Simulation summary

[r2SCAN+rVV10] SiO2(101) surface (α-cristobalite) bearing 4.9 OH/nm² as single silanols, reaction O-Ni(C5H5)* + NH3 → O-Ni(NH2)* + CpH (co-reactant's ligand exchange; following O-H* + NiCp2 → O-Ni(C5H5)* + CpH; the grafted Ni is bonded to one O of the surface), 1.63 nm² cell (remark: not checked against measurements): adsorption energy before reaction (negative if bound) = -1.05 eV, reaction energy (from the separated reactants to the separated products) = 1.40 eV, reaction energy (from the separated reactants to the separated products, at the best site found) = 1.16 eV, reaction energy (from the separated reactants to the adsorbed products, before desorption) = 0.42 eV, desorption energy of the gaseous product = 0.98 eV
[r2SCAN+rVV10] amorphous Si3N4 substrate covered with NH2 at 4.3 per nm² and NH at 4.3 per nm², etch step (*N)Si(OH)3 + H2O(g) → *NH + Si(OH)4(g) (H2O breaking the last Si-N back bond; once the site has reacted with 2 H2O), at the Si that starts bonded to O at 1.63, O at 1.64, O at 1.64 and N at 1.71 Å, whose 1.71 Å bond breaks, 1.16 nm² cell (remark: not checked against measurements; one patch of a glass that a learned potential made; one site of one small amorphous model; the surface is metastable, as it has a lower form): adsorption energy before reaction (negative if bound) = -0.69 eV